Interstitial S in NbAl3 in I4/mmm (under 1 bar of S2, if no compound forms) was studied in DFT-r2SCAN (remark: not checked against measurements), where its log10 of the solubility in S atoms per host atom (100 °C) equals -49.8, its log10 of the solubility in S atoms per host atom (400 °C) equals -29.9 and its log10 of the solubility in S atoms per host atom (800 °C) equals -20.7. Sᵢ in Co in Fm3̄m, cubic (ferromagnetic, under 1 bar of S2, if no compound forms) was studied in r2SCAN on rescaled RPBE geometries (remark: not checked against measurements; this functional tends to overestimate metals' moments), where its log10 of the solubility in S atoms per host atom (100 °C) equals -38.1, its log10 of the solubility in S atoms per host atom (400 °C) equals -23.5 and its log10 of the solubility in S atoms per host atom (800 °C) equals -16.6.